[optB88-vdW//rev-vdW-DF2] surface reaction C2H5(ads) + O(ads) → C2H4(ads) + OH(ads) on W(110) (remark: the same calculation in rev-vdW-DF2 missed its lab check): activation energy E_a (reference: reactants adsorbed separately) = 1.35 eV
[r2SCAN meta-GGA] polar Pca2₁ HfO2 with cation-site fractions of 3.12% Al and 3.12% Ta, unstressed, one Hf30AlTaO64 special quasi-random structure, single-domain, long axis labelled 1, positive 3 along the polarization relative to the fluorite parent phase (remark: not checked against measurements): piezoelectric charge constant d33 = -1.6 pm/V, piezoelectric charge constant d31 = -5.5 pm/V, piezoelectric charge constant d32 = -1.6 pm/V, piezoelectric charge constant d15 = -4.6 pm/V, piezoelectric charge constant d24 = 7.0 pm/V, clamped-film piezoelectric coefficient d33,f along c = -3.43 pm/V
[DD-PBE0] a-InGaZnO4 with interstitial O, E_F = E_CBM, μ_O = ½E(O2), peroxide site, bond lengths at q = 0: O(1)–Ga 1.88 Å, O(1)–Zn 2.07 Å, O(2)–Zn 2.00 and 2.22 Å (remark: a learned potential made the glass; not checked against measurements, and a related check on crystals missed; one site in one model; includes a lasting rearrangement of the glass): defect formation energy, q = -2 = -1.78 eV
[HSE06 hybrid DFT] ordered Hf0.5Zr0.5O2 (space group No. 65), boron incorporated on the hafnium sublattice (BHf) (remark: this charge state isn't settled): shortest B–O separation, defect charge +3 = 1.41 Å, off-center displacement of B (charge state +3) = 0.98 Å, shortest B–O separation, defect charge +2 = 1.44 Å, off-center displacement of B (charge state +2) = 0.88 Å, shortest B–O separation, defect charge -1 = 1.40 Å, off-center displacement of B (charge state -1) = 1.18 Å
[optB88-vdW//rev-vdW-DF2] COH* → CO* + H* on Rh(111) (remark: not checked against measurements): energy change of the surface reaction, each species adsorbed on its own = -0.72 eV
[harmonic transition-state theory on r2SCAN+rVV10//rev-vdW-DF2] cyclo[C(CC)CHCHCCHCH]_ad + O_ad → cyclo[C(CC)CCHCCHCH]_ad + OH_ad on the (10-11) surface of Ru (remark: the same calculation in rev-vdW-DF2 missed its lab check on barriers): log10 of the forward rate coefficient in s⁻¹ per surface site at 200 °C, for unit coverages of the reactants = -5.6, log10 of the forward rate coefficient in s⁻¹ per surface site at 300 °C, for unit coverages of the reactants = -2.3, log10 of the forward rate coefficient in s⁻¹ per surface site at 400 °C, for unit coverages of the reactants = 0.0, log10 of the reverse rate constant in s⁻¹ at 300 °C, per site at unit coverages = 3.1
[ωB97M-V//ωB97X-D3(BJ)] gas-phase reaction HfHCl3⁻ → HfCl3 + H⁻ (remark: not checked against measurements): dissociation energy at 0 K = 3.52 eV
[r2SCAN+rVV10] methylated amorphous SiO2 (a model of SiOCH), with 2.8 Si-CH3 and 1.4 OH per nm², carrying the product of O-H* + Ru(PhEt)(Et-chd) → O-Ru(PhEt)(Et-chd·H)*, reaction Ru(PhEt)(Et-chd·H)* + H2 → Ru(Et-chd·H)(H2)* + PhEt (with further changes of bonds), 1.45 nm² supercell (remark: not checked against measurements; a structure isn't fully relaxed; one patch of a glass that a learned potential made; other bonds change too; the slab may have a lower form): reaction energy from the separated reactants to the adsorbed products = -0.14 eV, ΔE_rxn (separated reactants → separated products) = 0.38 eV, product desorption energy = 0.53 eV
[B2GP-PLYP-D3(BJ)//ωB97X-D3(BJ)] gas-phase ion-pair formation e⁻ + Ge(OH)(acac) → Ge(OH)⁺ + acac⁻ + e⁻, acac: acetylacetonato (remark: not checked against measurements): thermochemical threshold E_th(0 K) = 8.21 eV
[r2SCAN+rVV10 with PBEsol's Born charges and ε∞] anatase TiO2 with 1 La for Ti and 1 interstitial H in 16 formula units, lowest arrangement found, stress-free, space group Pm, the ideal anatase cell's axes a ≤ b, single domain at 0 K and fixed strain (remark: this method missed its lab check): average static dielectric constant = 39.9, static relative permittivity along the a axis = 42.9, static dielectric tensor component ε_bb = 50.5, zero-frequency relative permittivity for E ∥ c = 26.4
[optB88-vdW//rev-vdW-DF2] surface-mediated loss of the P(CH3)3 ligand, Cu(P(CH3)3)* → Cu* + P(CH3)3*, on Al-terminated θ-CuAl2(001) (remark: this method puts whole depositions too far uphill; the surface itself rearranges): energy change of the surface reaction, each species adsorbed on its own = 0.45 eV
[DD-r2SCAN] β-Ga2O3 (space group C2/m), Li on Ga's site, on the Ga site with 4 O neighbours at a mean 1.84 Å, net spin 3 μB at charge +1 and 2 μB at charge 0, in a metastable form at charge 0 (remark: the spin is unsure; such values missed their lab check): full width at half maximum of the emission band at 0 K for electron capture at charge +1 = 0.52 eV
[harmonic transition-state theory on rev-vdW-DF2] the reaction cyclo[CCCHCHCH]* → CHCHCHCC* on Mo(111) (remark: this method missed its lab check on barriers): log₁₀ of the forward rate constant k_f (s⁻¹) at 200 °C = 4.4, log₁₀ of the forward rate constant k_f (s⁻¹) at 300 °C = 6.0, log₁₀ of the forward rate constant k_f (s⁻¹) at 400 °C = 7.1, log10 k_b(300 °C) in s⁻¹, backward reaction = 3.1
[RPBE//rev-vdW-DF2] the reaction Al(N(CH3)2)Br* → Al(N(CH3)2)* + Br* on Al-terminated Al3Ta(110) (remark: this method puts whole depositions too far uphill): energy change of the surface reaction, each species adsorbed on its own = 0.67 eV
[HSE06-D3(BJ)//r2SCAN+rVV10] (111)B-oriented GaAs with a clean 2×2 surface, reaction GaCH3(g) → GaCH3* (adsorption of a growth species), 1.66 nm² surface cell (remark: not checked against measurements; a bond of the slab itself opens): E_ads (negative for exothermic adsorption) = -2.14 eV
[ωB97M-V//ωB97X-D3(BJ)] gas-phase dissociation ZnMe(OEt) → Zn(OEt) + CH3 (remark: not checked against measurements): D_0 = 3.25 eV
[rev-vdW-DF2] Sb substituting for one Al atom at a depth of 1.1 Å in Al-terminated Al3Ti(110) (remark: this method missed its lab check on pure metals): substitution energy of Sb for Al (Sb referenced to gas-phase SbH3 minus 3/2 H2, Al to solid Al) = -1.52 eV, energy of the impurity at this site relative to the same kind of site 4.0 Å deep (negative means more stable here) = -0.58 eV
[ωB97X-D3(BJ)] gaseous Mg(SMe)2⁺, doublet, cation of: bis(methanethiolato)magnesium: center-to-ligand d_min(Mg–S) = 2.224 Å, maximum centre-to-ligand Mg–S distance = 2.475 Å, angle between two Mg–S bonds = 156 degrees
[ωB97X-D3(BJ)] transition state of the gas-phase ligand exchange Ir(acac)(CO)2 + Al(CH3)2Cl → IrCl(CO)2 + Al(acac)(CH3)2, singlet path, step 1 of 2; acac: acetylacetonate: r(Ir–O) of the scissile bond = 2.08 Å, bond order (Mayer) of the Ir–O bond broken on going from reactants to products = 0.49, r(Al–Cl) of the scissile bond = 2.23 Å, bond order (Mayer) of the Al–Cl bond broken on going from reactants to products = 0.78, Ir–Cl separation for the bond created by the reaction = 2.64 Å, Mayer bond index of the Ir-Cl bond that the reaction creates = 0.31
[RPBE ΔSCF on r2SCAN+rVV10 geometries] gaseous 2,4-dimethyl-1,3-pentadiene (Hdmpd), C atom (bonded to 3 C; the higher in binding energy of 2 such), single molecule in vacuum: C 1s core ionization energy (vacuum-level reference, calibrated using one measured peak) = 290.36 eV, ΔBE(C 1s) vs. gas-phase CH4 (reference C bonded to 4 H) = -0.48 eV
[optB88-vdW//rev-vdW-DF2] adsorbed layer of P atoms on Co(0001), surface cell area 0.85 nm² (remark: not checked against measurements): average formation energy per adsorbate at a coverage of 1.2 nm⁻², relative to gas-phase PH3 and H2 = -1.47 eV, average formation energy per adsorbate at a coverage of 4.7 nm⁻², relative to gas-phase PH3 and H2 = -1.47 eV, average formation energy per adsorbate at a coverage of 7.1 nm⁻², relative to gas-phase PH3 and H2 = -1.36 eV, average formation energy per adsorbate at a coverage of 9.4 nm⁻², relative to gas-phase PH3 and H2 = -1.28 eV, average formation energy per adsorbate at a coverage of 10.6 nm⁻², relative to gas-phase PH3 and H2 = -1.23 eV, average formation energy per adsorbate at a coverage of 11.8 nm⁻², relative to gas-phase PH3 and H2 = -1.18 eV
[rev-vdW-DF2//r2SCAN+rVV10] H-terminated Si(001)-(2×1) under +3.0% biaxial strain, neutral Ga atom on Si's site, 2.51 nm² surface cell (remark: r2SCAN+rVV10 missed its lab check): E(top layer) − E(layer 9) = 0.29 eV, energy of the atom in the second layer relative to the ninth layer = 0.08 eV, E_seg(9→3), inter-row site, negative = favourable = -0.15 eV, segregation energy to the 3rd atomic layer from the 9th, under a dimer row (negative = energetically favored) = 0.22 eV, segregation energy from the ninth to the fourth atomic layer (between the dimer rows), negative if favourable = -0.08 eV, ΔE(9→4) under a dimer row, negative when favorable = 0.14 eV
[transition-state theory on rev-vdW-DF2//r2SCAN+rVV10] bare Cu(111), reaction [C5H7O2]* + Zr(NMe2)4 → NMe2* + [C5H7O2]Zr(NMe2)3* (Zr(NMe2)4 = tetrakis(dimethylamido)zirconium) at a full inhibitor layer of acetylacetone (enol) (bound by Hacac → C5H7O2* + ½ H2; 2.7 per nm²), less one molecule per cell,, 1.48 nm² cell, gas at 10 Pa (remark: not checked against measurements; from a constrained structure, not a true saddle; with estimated vibrations): log10 of the forward rate per site in s⁻¹ at 250 °C, ignoring the reverse reaction = 4.1
[PBEsol on HSE06 geometries] bixbyite In2O3 (space group No. 206), gallium incorporated on the indium sublattice (GaIn), charge +1, spin 1/2, on the In site with 6 O at a mean 2.18 Å, about C1 symmetry, nucleus: In with 6 O at 2.11 to 2.34 Å, 2.34 Å from the atom with the most spin (remark: the isotropic part lacks core polarization): isotropic hyperfine coupling constant a_iso for ¹¹⁵In = -40.7 MHz, ¹¹⁵In anisotropic HF coupling A_aniso (A∥ = A_iso + 2A_aniso) = -1.67 MHz